Calculated properties

| crystal | symmetry | system | method | remark | result |
|---|---|---|---|---|---|
| Zr₄GaPN₂ | P6̄m2 | substitutional carbon on the nitrogen site (C_N), 1 in 8 | DFT-HSE06 | - | mean density of states in a window of roughly ±0.4 eV centred on EF 0.218 states/eV per atom |
| Ba₂Sr₇ | P3̄m1 | neutral native barium interstitial (Baᵢ), 36-atom cell, Ba-rich | MACE-MPA-0 (machine-learned potential) | - | formation enthalpy 1.6 eV |
| Fe₁₁Si | Cmmm | - | DFT-HSE06 | doubtful: it includes the strain energy of another functional's geometry | formation energy from the elements 0.0 eV per atom |
| BiAs₃Se₆ | P2₁/m | - | DFT (LDA) | - | calculated smallest valence-to-conduction band gap at the same k-point 0.696 eV |
| Fe₄Rh₅Cu(101) surface | P4/mmm | 11.7 Å film | DFT-r2SCAN | - | mean nearest-neighbour distance 2.506 Å; geometric slab thickness excluding atomic radii 10.96 Å; shortest interatomic distance d_min 2.417 Å |
| Nb₂CoAl₃ | P6₃/mmc | - | optB86b-vdW | doubtful: it includes the strain energy of another functional's geometry | formation energy from the elements -0.5 eV per atom |
| TaSn₂SSe₅ | Cm | neutral interstitial fluorine atom (Fᵢ), 27-atom cell | N12 | - | mean density of states in a window of roughly ±0.4 eV centred on EF 0.258 states/eV per atom |
| Sr₂CdO₃ | Immm | - | DFT-PBEsol | - | Debye temperature from elastic wave velocities 365.0 K |